{"formula": "a-HfO2 (6.7 OH/nm²)", "case": "reaction CHO2* + H2O → HCOOH + OH* at a full inhibitor layer of HCOOH (bound by HCOOH + OH* → CHO2* + H2O; 6.7 per nm²), 1.19 nm² surface unit cell, gas-phase pressure of 10 Pa", "xc": "transition-state theory on ωB97M-V//r²SCAN+rVV10", "remark": "r2SCAN+rVV10 missed its lab check on layers' densities and losses; a higher saddle may lie on the way; an unconfirmed saddle; one patch of a glass that a learned potential made; with estimated vibrations", "Arrhenius activation energy of the reaction from the adsorbed state (250 °C) [eV]": 1.27, "log10 of the rate constant of the reaction from the adsorbed state in s⁻¹ (250 °C)": 3.1, "log10 of the reverse rate constant in s⁻¹ (250 °C)": 8.2, "log10 of the reaction probability per collision (250 °C)": -7.6}
{"formula": "bare ruthenium(0001)", "case": "reaction [C7H7N]H* + Hf(NMe2)4 → [C7H7N]Hf(NMe2)3* + HNMe2 (Hf(NMe2)4 = tetrakis(dimethylamido)hafnium) at a full inhibitor layer of p-toluidine (bound by toluidine → C7H8N* + ½ H2; 1.9 per nm²), 1.57 nm² surface unit cell, gas-phase pressure of 10 Pa", "xc": "transition-state theory on rev-vdW-DF2//r²SCAN+rVV10", "remark": "not checked against measurements; with estimated vibrations", "Arrhenius activation energy of the reaction from the adsorbed state (250 °C) [eV]": 0.69, "log10 of the rate constant of the reaction from the adsorbed state in s⁻¹ (250 °C)": 1.9, "log10 of the reverse rate constant in s⁻¹ (250 °C)": 8.6, "log10 of the reaction probability per collision (250 °C)": -11.4}
{"formula": "TiN(111), with a full layer of O in the places of the next N, and H on one O in three, carrying the product of Ru(chd)(CO)3 → Ru(chd)(CO)2* + CO", "case": "reaction Ru(chd)(CO)2* + H2 → RuH(chd)(CO)2* + H* (with that H on an atom that held the fragment), 0.93 nm² surface unit cell, gas-phase pressure of 10 Pa", "xc": "transition-state theory on rev-vdW-DF2//r²SCAN+rVV10", "remark": "not checked against measurements; with estimated vibrations", "log10 of the rate constant of the reaction from the adsorbed state in s⁻¹ (250 °C)": 4.9}
{"formula": "bare copper(111)", "case": "reaction Ru(chd)(CO)3 → Ru(chd)(CO)2* + CO* (Ru(chd)(CO)3 = tricarbonyl(1,3-cyclohexadiene)ruthenium) at a full inhibitor layer of butanethiol (bound by BuSH → C4H9S* + ½ H2; 6.1 per nm²), 1.48 nm² surface unit cell, gas-phase pressure of 10 Pa", "xc": "transition-state theory on optB88-vdW//r²SCAN+rVV10", "remark": "not checked against measurements; a surface atom is drawn up, over an unknown barrier; from a constrained structure, not a true saddle; with estimated vibrations", "log10 of the rate constant of the reaction from the adsorbed state in s⁻¹ (250 °C)": -28.2}
{"formula": "bare W(110)", "case": "H2 adsorbed on a full inhibitor layer of HCOOH (bound by HCOOH → CHO2* + ½ H2; 7.4 per nm²), 1.48 nm² cell", "xc": "transition-state theory on optB88-vdW//r²SCAN+rVV10", "remark": "r2SCAN+rVV10 missed its lab check on layers' densities and losses", "log10 of the rate constant of molecular desorption in s⁻¹ (250 °C)": 13.0, "log10 of the rate constant of molecular desorption in s⁻¹ (350 °C)": 13.0, "log10 of the rate constant of molecular desorption in s⁻¹ (450 °C)": 13.0}
{"formula": "α-cristobalite SiO2(101) with 4.9 Cl per nm²", "case": "reaction RuCp2 → Ru(C5H5)* + C5H5* (opening one of the surface's Si-O bonds; RuCp2 = bis(cyclopentadienyl)ruthenium), 1.63 nm² cell", "xc": "HSE06-D3(BJ)//r²SCAN+rVV10", "remark": "r2SCAN+rVV10 missed its lab check on barriers; other bonds change too", "activation barrier (from the adsorbed state) [eV]": 5.91, "transition-state energy (relative to the separated reactants) [eV]": 5.37}
{"formula": "NH2/NH-terminated amorphous Si3N4 (4.3 NH2/nm², 4.3 NH/nm²)", "case": "reaction N-H* + Hf(NMe2)4 → N-Hf(NMe2)3* + HNMe2 (Hf(NMe2)4 = tetrakis(dimethylamido)hafnium) at a full inhibitor layer of 1,2-ethanedithiol (bound by ethanedithiol + NH2* → C2H5S2* + NH3; 3.4 per nm²), less one molecule per cell,, 1.16 nm² periodic slab model", "xc": "rev-vdW-DF2//r²SCAN+rVV10", "remark": "not checked against measurements; its edge-sharing tetrahedra may be unusually reactive; one patch of a glass that a learned potential made; the reference layer relaxed to a lower form; the slab has a lower form", "transition-state energy (relative to the separated reactants) [eV]": 1.32, "activation barrier (from the adsorbed state) [eV]": 2.12, "shift of the transition-state energy by the inhibitor (inhibited less uninhibited surface, each at its best site) [eV]": 1.95, "reaction energy (from the separated reactants to the adsorbed products) [eV]": 0.06, "reaction energy (from the separated reactants to the separated products) [eV]": 0.29}
{"formula": "Si0.5Ge0.5(100) terminated with OH on the Si atom and H on the Ge atom of every dimer, on alternate sides of the row", "case": "inhibitor layer of (dimethylamino)trimethylsilane (bound by SiMe3(NMe2) + H* → SiC3H9* + C2H7N), 1.22 nm² periodic slab model", "xc": "r²SCAN+rVV10", "remark": "this method missed its lab check on layers' densities and losses", "reaction energy per added molecule (from 0 to 0.8 per nm²) [eV]": -1.09}